{"compound": "gallium tantalate", "space_group": "I4_1md", "system": "(100)-oriented surface", "method": "r²SCAN", "adsorption energy of the undissociated CH4 molecule with the r²SCAN meta-GGA [eV]": -0.28}
{"compound": "Cu2BeSiTe4", "space_group": "I-4", "method": "DD-r2SCANH with spin-orbit coupling", "energy by which the lowest direct gap exceeds the band gap with the DD-r2SCANH functional [eV]": 0.33}
{"compound": "LiPt5Cu3", "space_group": "P-3m1", "system": "(0001) surface", "method": "r²SCAN", "surface energy σ [J/m²]": 0.9}
{"compound": "Cs2LiSbCl6", "space_group": "Fm-3m", "method": "r2SCAN+rVV10", "formation energy [eV/atom]": -1.9}
{"compound": "Mg15Te4Se11", "space_group": "P3m1", "method": "r²SCAN", "cell volume per atom [Å3/atom]": 28}
{"compound": "CoIrP", "space_group": "F-43m", "method": "r²SCAN", "magnetic moment [Bohr magnetons per atom]": 0.0}
{"compound": "CoHPO3·H2O", "space_group": "Pnma", "method": "r2SCAN+U+rVV10", "calculated density [g/cm^3]": 3.05, "signed distance to the hull of all other phases (positive above) [meV/atom]": 29}
{"compound": "C54 titanium digermanide", "space_group": "Fddd", "system": "(001)-oriented surface", "method": "r2SCAN+rVV10", "surface energy σ [J/m²]": 1.9}
{"compound": "CaNi4B", "space_group": "P6/mmm", "method": "GGA-PBEsol", "remark": "the magnetic order is undecided", "magnetic moment [Bohr magnetons per atom]": 0.1}
{"compound": "ordered ZnTe0.8Se0.2", "space_group": "P3m1", "method": "r2SCAN+rVV10", "formation energy [eV/atom]": -0.6}
{"compound": "BaSc4Ru4", "space_group": "I4/mmm", "method": "r²SCAN", "calculated density [g/cm^3]": 6.67, "signed distance to the hull of all other phases (positive above) [meV/atom]": 195, "energy of cohesion [eV/atom]": 5.12, "total density of states (TDOS) at E_F [per eV per atom]": 0.61}
{"compound": "CsCuWTe4", "space_group": "I-4", "method": "r²SCAN", "calculated minimum direct band gap [eV]": 1.23}
{"compound": "hexaindium heptasulfide", "space_group": "P2_1/m", "system": "(001)-oriented surface", "method": "r²SCAN", "surface energy σ [J/m²]": 0.2}
{"compound": "Na4RuIr3Ge4", "space_group": "P-42m", "method": "r2SCANh", "calculated E_g [eV]": 0.0}
{"compound": "Nb3Si5As", "space_group": "C2", "system": "(001)-oriented surface", "method": "the study of adsorption in HSE06 (starting from r2SCAN+rVV10's structures)", "E_ad of H using HSE06 [eV]": -0.42}
{"compound": "TlLa11Nb4O28", "space_group": "P1", "method": "HSE", "cell volume per atom [Å3/atom]": 15}